DFT results

compound, system, functional, remark, adsorption energy before reaction (negative if bound) [eV], reaction energy (from the separated reactants to the product) [eV]
low-cristobalite SiO2(101) with 4.9 NH2 per square nanometre, "etch step (*O)3Si(OH) + H2O(g) → (*O)2Si(OH)2 + *OH (H2O breaking the Si-O back bond), 1.63 nm² supercell", rev-vdW-DF2//r²SCAN+rVV10, "not checked against measurements; the surface is metastable, as it has a lower form", -0.51, -0.05
H-covered Si(110) with one adatom bound to each topmost Si, "etch step (*Si)(*SiH)2SiBr + HCl(g) → (*Si)(*SiH)SiBrCl + *SiH2 (HCl breaking the Si-Si chain bond), 1.25 nm² supercell", HSE06-D3(BJ)//r²SCAN+rVV10, not checked against measurements, -0.24, 1.02
otherwise H-passivated Ge(110) surface, "reaction SiH2Br2(g) → SiH2Br* + Br* (dissociative adsorption) at two bonded surface atoms (bare Ge and bare Ge), surface cell area 1.36 nm²", RPBE//r²SCAN+rVV10, not checked against measurements, 0.23, -0.65